Q: What does DFT-PBE give for zirconium mononitride (ZrN) (P-6m2, no. 187) (remark: doubtful: it includes the strain energy of another functional's geometry)?
A: The ΔE relative to the NiAs-type structure is 38.06 meV atom⁻¹.